Computed values

| crystal | symmetry | theory | formation energy [eV/atom] |
|---|---|---|---|
| ZnBe3O4 | P-43m | r²SCAN | -2.52 |